Computed values

amorphous MgAl2O4, O vacancy, mean over sites, Fermi level at the valence band's top, against O2 molecules
functional: HSE06
remark: this method failed its lab check; a learned potential made the glass
formation energy for q = +2: -1.14 eV
formation energy for q = +1: 2.80 eV
formation energy for q = 0: 6.12 eV
formation energy for q = -1: 11.56 eV
formation energy for q = -2: 16.63 eV

melt-quenched amorphous Ni46Co38B16
functional: r2SCAN
remark: a learned potential made the glass; this method failed its lab check
κ_lat at T = 300 K: 0.99 W/m·K